DFT results

* Cu (111), bare, reaction [C2H2N3]* + Ru(EtCp)2 → EtCp* + [C2H2N3]Ru(EtCp)* (Ru(EtCp)2 = bis(ethylcyclopentadienyl)ruthenium) at a full inhibitor layer of 1,2,4-triazole (bound by triazole → C2H2N3* + ½ H2; 5.4 per nm²), 10 Pa gas pressure, 1.48 nm² cell: transition-state theory on optB88-vdW//r²SCAN+rVV10 (remark: not checked against measurements; from a constrained structure, not a true saddle; its electronic state is in doubt; the final products' energy is unknown; with estimated vibrations) log10 of the net rate per site in s⁻¹, ignoring competing reactions (150 °C) -36.1, log10 of the net rate per site in s⁻¹, ignoring competing reactions (250 °C) -29.3, log10 of the net rate per site in s⁻¹, ignoring competing reactions (350 °C) -24.7
* amorphous HfO$_2$ with 6.7 OH/nm², reaction O-H* + MoO2Cl2 → O-MoO2Cl* + HCl at a full inhibitor layer of 3-hexyne (bound by hexyne + H* → C6H11*; 2.5 per nm²), less one molecule per cell,, 10 Pa gas pressure, 1.19 nm² cell: transition-state theory on optB88-vdW//r²SCAN+rVV10 (remark: not checked against measurements; from a constrained structure, not a true saddle; one patch of a glass that a learned potential made; with estimated vibrations) log10 of the net rate per site in s⁻¹, ignoring competing reactions (250 °C) 4.2, log10 of the net rate per site in s⁻¹, ignoring competing reactions (400 °C) 4.2, log10 of the net rate per site in s⁻¹, ignoring competing reactions (550 °C) 4.1
* TiN(111) capped by 1 ML O in the next-layer N positions, with one in three O bearing H, reaction O-H* + MoO2(acac)2 → O-MoO2(acac)* + Hacac (MoO2(acac)2 = bis(acetylacetonato)dioxomolybdenum), 10 Pa gas pressure, 1.62 nm² cell: transition-state theory on optB88-vdW//r²SCAN+rVV10 (remark: r2SCAN+rVV10 missed its lab check on sticking probabilities; a structure isn't fully relaxed; includes a rearrangement of the surface; other bonds change too; the path was followed in a higher electronic state) log10 of the net rate per site in s⁻¹, ignoring competing reactions (150 °C) -5.6, log10 of the net rate per site in s⁻¹, ignoring competing reactions (250 °C) -2.2, log10 of the net rate per site in s⁻¹, ignoring competing reactions (350 °C) -2.1, log10 of the net rate per site in s⁻¹, ignoring competing reactions (450 °C) -2.3
* bare W(110), reaction Hf(NMe2)4 → Hf(NMe2)3* + NMe2* (Hf(NMe2)4 = tetrakis(dimethylamido)hafnium) at a full inhibitor layer of (dimethylamino)dimethyl(3,3,3-trifluoropropyl)silane (bound by SiMe2(C2H4CF3)(NMe2) → SiC6H13NF3* + CH3*; 1.3 per nm²), 1.48 nm² cell, gas at 10 Pa: transition-state theory on rev-vdW-DF2//r²SCAN+rVV10 (remark: not checked against measurements; an unconfirmed saddle; the inhibitors move aside, over an unknown barrier; the product can fall back, so it assumes a further step that takes 1 s; with estimated vibrations) log10 of the net rate per site in s⁻¹, ignoring competing reactions (150 °C) -14.3, log10 of the net rate per site in s⁻¹, ignoring competing reactions (250 °C) -15.3, log10 of the net rate per site in s⁻¹, ignoring competing reactions (350 °C) -16.0
* amorphous SiO$_2$ with 4.1 OH/nm², reaction [C2H3O2]* + CoCp(CO)2 → [C2H3O2]Co(C5H5)(CO)* + CO (CoCp(CO)2 = dicarbonyl(cyclopentadienyl)cobalt) at a full inhibitor layer of acetic acid (bound by AcOH + OH* → C2H3O2* + H2O; 3.4 per nm²), 10 Pa gas pressure, 1.45 nm² cell: transition-state theory on HSE06-D3(BJ)//r²SCAN+rVV10 (remark: not checked against measurements; an unconfirmed saddle; its electronic state is in doubt; one patch of a glass that a learned potential made; the slab has a lower form; with estimated vibrations) log10 of the net rate per site in s⁻¹, ignoring competing reactions (150 °C) -14.3, log10 of the net rate per site in s⁻¹, ignoring competing reactions (250 °C) -11.6, log10 of the net rate per site in s⁻¹, ignoring competing reactions (350 °C) -9.8
* Ru (0001), bare, reaction C2H5S2* → C2H4 + HS* + S* at a full inhibitor layer of 1,2-ethanedithiol (bound by ethanedithiol → C2H5S2* + ½ H2; 3.2 per nm²), simulation cell cross-section 1.57 nm²: transition-state theory on r²SCAN+rVV10 (remark: this method missed its lab check on layers' densities and losses; faster ways of decomposing weren't searched; other bonds change too; the product can fall back, so it assumes a further step that takes 1 s; the products may lie far above their lowest places; with estimated vibrations) log10 of the net rate per site in s⁻¹, ignoring competing reactions (150 °C) 10.9, log10 of the net rate per site in s⁻¹, ignoring competing reactions (250 °C) 11.4, log10 of the net rate per site in s⁻¹, ignoring competing reactions (350 °C) 11.5, log10 of the net rate per site in s⁻¹, ignoring competing reactions (450 °C) 10.2